Simulation summary

formula & case & method & density of states N(E) averaged over approximately E_F ± 0.4 eV [states/eV per atom] \\
\hline
alpha-Zr & substitutional niobium impurity, substituted fraction x = 1/36 & LDA & 1.259 \\